Sr2Zn2As3 (C2/m) by Boltzmann equation in the hybrid HSE06 -> fractional contribution of the wave-like channel to κph at T = 300 K (BTE, HSE06 force constants) 10.76 %, κph anisotropy ratio (max/min, 300 K, HSE06-BTE) 1.70, smallest principal value of the HSE06 BTE lattice thermal conductivity tensor at 300 K 1.62 W m-1 K-1, mean ratio of phonon linewidth to phonon frequency at 300 K from the Boltzmann equation with HSE06 force constants 2.19 %, average κL at 300 K (HSE06, BTE) 2.09 W m-1 K-1, directionally averaged HSE06 κL at 300 K with 20 nm grains 1.14 W m-1 K-1
ScInSe2 (R-3m) by AMSET without the carriers' screening of phonons (r²SCAN's bands fitted to HSE06's, with spin-orbit coupling) -> AMSET electron drift mobility at T = 600 K 9 cm² V⁻¹ s⁻¹, peak n-type thermoelectric power factor S²σ at 600 K from AMSET 13.7 μW/(cm K²), thermoelectric power from AMSET for 10¹⁹ electrons/cm³ at 600 K -433 μV K⁻¹, ZT at optimal n-type doping (T = 600 K, assumed κL) 0.52, μe (AMSET, 600 K, second-best axis) 9 cm² V⁻¹ s⁻¹, electron POP scattering rate at 600 K (undoped crystal) 255.9 per ps
LuPd₂Si (101) (Pnma) by r2SCAN -> γ_surf 1.5 J m-2
Na₂Zr(OH)₆ (R3) by r²SCAN+rVV10 -> bulk modulus B0 36 GPa
Ti3GeO8 (C222), gap: HSE06, wavelength: 589, thickness: 500 by r²SCAN with independent particles and HSE06's gap -> polarization anisotropy of the absorption onset 0.22 eV, optical absorption coefficient α at 589 nm 0.00 per μm, maximum theoretical power conversion efficiency (PCE) of a solar absorber layer 500 nm thick 0.0 %, ion-clamped dielectric constant within the independent-particle approximation (IPA) 4.83, Abbe number (νd) 21.3
Mg₃MnTe₄ (P-43m) by r2SCAN -> maximum local magnetic moment 4.43 μ_B, spontaneous magnetization 0.00 T, FM stabilisation energy against the most favourable competing order -4 meV per magnetic atom
RhCu₄ (110) (I4/m) by r2SCAN -> γ_surf 1.9 J m-2
CuGa₂AsTe₂ (I-4m2) by r2SCAN -> a-axis lattice thermal conductivity at 300 K (r2SCAN, phonon BTE) 15.28 W m-1 K-1, lattice thermal conductivity along the b axis at 300 K (BTE, r2SCAN) 15.28 W m-1 K-1, lattice thermal conductivity along [001] at 300 K obtained by solving the BTE with r2SCAN force constants 9.11 W m-1 K-1, Λ50 at 300 K (phonon BTE, r2SCAN) 112.2 nm, r2SCAN-BTE orientationally averaged lattice thermal conductivity at 300 K in the isotopically pure limit 13.61 W m-1 K-1, four-phonon contribution to the total scattering rate of heat-carrying phonons at 300 K (BTE, r2SCAN) 14.0 %
chalcopyrite silver aluminum disulfide (I-42d) by HSE06 -> calculated lowest direct bandgap 3.16 eV, mass density 3.86 g/cm3, energy relative to competing phases -93 meV per atom; vs lab value: band gap 3.13 eV (chalcopyrite), density 3.94 g/cm³ (chalcopyrite)
InRhF₆ (R-3) by r²SCAN+U -> modulus of elasticity in shear 28 GPa, E-modulus 68 GPa
YCu₄Hg (F-43m) by r2SCAN -> volume 15 Å3/atom
lithium niobite (LiNbO₂) by Boltzmann equation in r²SCAN -> off-diagonal fraction κOD/κL at 300 K (BTE, r2SCAN) 0.75 %, ratio of maximum to minimum directional lattice thermal conductivity at 300 K from the Boltzmann transport equation with the r2SCAN functional 5.21, lowest directional κL at 300 K (r2SCAN, phonon BTE) 5.34 W m-1 K-1, average relative linewidth ⟨Γ/ω⟩ at 300 K from the r2SCAN phonon Boltzmann equation 1.54 %, average lattice thermal conductivity at 300 K (r2SCAN) 20.3 W m-1 K-1
Mg₂CdSeS₂ (Cmc2₁) by r2SCAN -> modulus of elasticity in shear 18 GPa, E-modulus 50 GPa
TiCuSiAs (P4/nmm) by PBEsol -> modulus of elasticity in shear 80 GPa, E-modulus 201 GPa
Mo3N2 (C2/m) by rev-vdW-DF2 -> formation energy from the elements -0.4 eV/atom
VMo4Si3 (I4/mcm), (100) surface by r2SCAN -> E_vac − EF 4.0 eV
TiNb₃O₆ (R-3), gap: HSE06, wavelength: 589, thickness: 500 by r2SCAN -> calculated Kane parameter Ep for the transition across the lowest direct bandgap 0.14 eV
Sb₈S₃ (R-3m) by HSE06 with spin-orbit coupling -> E_inv (HSE06, negative for inverted bands) -0.74 eV, Eg (HSE06+SOC) 0.00 eV, topological gap (HSE06) 0.00 eV
HoWC₂ (Pnma) by r2SCAN -> ρλ product 21.6 10⁻¹⁶ Ω m², minimum ρλ over the transport axes 16.9 10⁻¹⁶ Ω m², product of bulk resistivity and mean free path along the least favourable axis 32.0 10⁻¹⁶ Ω m², transport spin polarization (negative if minority spins dominate) 0.00 %
YFeSbO₆ (C2) by r2SCAN -> modulus of elasticity in shear 69 GPa, E-modulus 180 GPa
CsRb(SH)₂ (I4/m) by r2SCAN -> ε∞ (r2SCAN) 3.25
CaThNb₂O₈ (C2) by HSE06 -> electronic contribution to the dielectric constant 4.18, lowest optical phonon frequency at Γ 114 cm⁻¹, highest optical phonon frequency for q → 0 including the nonanalytic term 854 cm⁻¹
Ag₆TcF₁₂ (R-3) by r2SCAN -> maximum local magnetic moment 1.66 μ_B, spontaneous magnetization 0.04 T, absolute value of the spin polarization at EF 100 %, FM stabilisation energy against the most favourable competing order 54 meV per magnetic atom
Sr₂Ir₂Ge (Immm) by r2SCAN -> formation energy from the elements -0.5 eV/atom
CaPt₃Ge (P4mm) by r²SCAN+rVV10 -> formation energy from the elements -0.8 eV/atom
Hf₂Ni₂Si₃ (Cmcm) by linear response in r²SCAN -> electron-phonon coupling parameter λel-ph 0.32
La₂ON (R-3m) by r2SCAN -> bulk modulus B0 132 GPa
Mn₄Co₃ (R-3) by r2SCAN -> mass density 7.91 g/cm3, energy relative to competing phases 49 meV per atom, atomisation energy per atom 4.03 eV/atom, DOS at the Fermi level 0.56 per eV per atom
Gd3CuO6 (P-1), temperature: 300 by r²SCAN+U -> four-phonon scattering fraction for heat-carrying modes at 300 K from the Boltzmann transport equation with r2SCAN+U 13.2 %, phonon mean free path at 50% cumulative lattice thermal conductivity at 300 K (BTE, r2SCAN+U) 19.4 nm
Ag2CrO4 (Pnma) by HSE06, with r²SCAN's spin-orbit correction -> calculated photodiode Eg 2.90 eV
wurtsalt ZnZrN₂ (10-11) by r²SCAN+rVV10 (remark: may be polar) -> γ_surf 1.9 J m-2
Sc₄Pd₃Cu (P4/mmm) by r2SCAN -> calculated band gap 0.0 eV